Simulation summary

PBE gives TaW2Mo2C5 (P3m1) (+4.5% shear strain between [1-100] and [0001]) a density of states N(E) averaged over approximately EF ± 0.2 eV of 0.290 states/eV per atom, an E_strain of 15.74 meV atom⁻¹ and a shear stress of 10.33 GPa. PBEsol gives La4O3Te3 (P2/m) an E_f of -2.2 eV per atom. PBE+U gives tetragonal BaMn2O7Sr2 (I4/mmm, No. 139) a highest spin magnetic moment among all atomic sites of 3.280 μB. PBEsol gives InBAs2 (P3m1) (on the lattice of InBP2) a density of states N(E) averaged over approximately EF ± 0.2 eV of 0.217 states/eV per atom and a Fermi velocity averaged over the Fermi surface of 4.840 10⁵ m/s. PW91 predicts that alpha-quartz O2Si (P3221, No. 154) (remark: doubtful: it includes the strain energy of another functional's geometry) has an E_f of -2.7 eV per atom. In the lab, it shows a formation enthalpy of -911 kJ/mol, or -3.15 eV/atom (α-quartz, 298 K). LDA predicts that monoclinic Br3Cl3Cs2PbSn (Pm, No. 6) has an electron band mass of 0.18 m0. PBE predicts that K2NiF4-type O4RuSr2 has a lattice constant a of 3.883 Å, a length of lattice vector c of 12.91 Å, a density of 5.806 g/cm³ and a mean nearest-neighbour (NN) spacing of 2.132 Å. When it is measured, a = 3.87, c = 12.74 Å (K2NiF4 type) and the density is 5.911 g/cm³ (K2NiF4 type). PBEsol predicts that NbAl2 (I4/mmm) (at 9 GPa) has a density of states N(E) averaged over approximately EF ± 0.2 eV of 0.667 states/eV per atom and a Fermi velocity averaged over the Fermi surface of 4.736 10⁵ m/s. PBE predicts that hexagonal ordered NiSe0.5S0.5 (P-6m2, No. 187) (uniaxial [1-100] strain of +2%) has an average volume per atom of 15 Å³ per atom. optB88-vdW predicts that orthorhombic Bi2Sc3V3 (Amm2, No. 38) (at 1 gigapascals) (remark: doubtful) has a density of states N(E) averaged over approximately EF ± 0.2 eV of 1.155 states/eV per atom. HSE06@PBE gives an isolated sheet of Cl2Mg a theoretical Eg (direct) of 7.494 eV. LDA gives Co5Pd2 (C2/m) (+3% biaxial strain in the (100) plane) a total magnetic moment per atom of 1.3 μB/atom.